First-principles data

compound  space group  method  remark  result
CaPtH6  P63mc  r²SCAN  -  reaction energy for H₂ evolution 0.28 eV per molecule; relative mass loss Δm/m0 for the first H₂ release step 0.84 %
LaYH₄  No. 166  r²SCAN  the crystal is unstable  reaction energy for H₂ evolution 2.07 eV per molecule
Sc₃PdH₄  No. 123  r²SCAN  the crystal is unstable  reaction energy for H₂ evolution 2.04 eV per molecule
Sc₅Pd₂H₆  No. 139  r²SCAN  the crystal is unstable  reaction energy for H₂ evolution 2.03 eV per molecule
MgNiH₄  No. 140  r²SCAN  the crystal is unstable  reaction energy for H₂ evolution -2.99 eV per molecule
K₂GeH₆  No. 225  r²SCAN  the crystal is unstable  reaction energy for H₂ evolution -0.78 eV per molecule
Mg₃W₂H₁₈  No. 147  r2SCANh  -  reaction energy for H₂ evolution 0.17 eV per molecule; relative mass loss Δm/m0 for the first H₂ release step 2.64 %
Mg₂RhH₅  No. 129  r²SCAN  -  reaction energy for H₂ evolution 0.66 eV per molecule; relative mass loss Δm/m0 for the first H₂ release step 0.64 %
Y₃ThH₆  No. 166  r2SCANh  the crystal is unstable  reaction energy for H₂ evolution 2.35 eV per molecule
CeYH4  P4/mmm  r²SCAN  -  reaction energy for H₂ evolution 1.99 eV per molecule; relative mass loss Δm/m0 for the first H₂ release step 0.86 %
K₂MgH₄  No. 139  r²SCAN  -  reaction energy for H₂ evolution 1.23 eV per molecule; relative mass loss Δm/m0 for the first H₂ release step 3.78 %
SrCa₂H₆  No. 62  r²SCAN  the crystal is unstable  reaction energy for H₂ evolution 1.90 eV per molecule